compound & symmetry & case & theory & result \\
\hline
Al2InAs3 & #36 & uniaxial strain ∥ [001]: -1.5% & HSE06 & longest In bond length in the first coordination shell 2.637 Å; strain averaged over the two transverse directions 0.308 % \\
Hf2InTe4 & #10 & uniaxial strain ∥ [010]: +2% & r2SCAN & longest In bond length in the first coordination shell 3.457 Å; strain averaged over the two transverse directions -0.466 % \\
In2GaAs3 & C2/m & at 1 GPa & PBEsol & longest In bond length in the first coordination shell 3.252 Å; relative volume variation -1.640 % \\
Rh2Al3In3 & Pmc21 & at 4 GPa & r2SCAN & longest In bond length in the first coordination shell 3.386 Å; relative volume variation -3.514 % \\
Ag13In3 & #38 & uniaxial strain ∥ [100]: +1% & r2SCAN & longest In bond length in the first coordination shell 3.141 Å; strain averaged over the two transverse directions -0.423 % \\
In6S7 & #11 & +0.75% (001) biaxial strain & r2SCAN & longest In bond length in the first coordination shell 3.112 Å; strain perpendicular to the (001) plane -0.796 % \\
In2Al3As3Sb2 & #44 & +0.5% (001) biaxial strain & HSE06 & longest In bond length in the first coordination shell 2.768 Å; strain perpendicular to the (001) plane -0.505 % \\
Hf3InO & Cmcm & - & r2SCAN & longest In bond length in the first coordination shell 3.264 Å \\
In2TeS & #46 & +1.2% (001) biaxial strain & r2SCAN & longest In bond length in the first coordination shell 4.266 Å; strain perpendicular to the (001) plane -0.974 % \\
In2Al2PAs3 & #65 & - & r2SCAN & longest In bond length in the first coordination shell 2.753 Å \\
Hf4Pt2In5 & #10 & -2.25% (001) biaxial strain & r2SCAN & longest In bond length in the first coordination shell 3.489 Å; strain perpendicular to the (001) plane 2.103 % \\
Fe9Al8In4 & #1 & +1.5% (100) biaxial strain & PBEsol & longest In bond length in the first coordination shell 3.311 Å; strain perpendicular to the (100) plane -1.036 % \\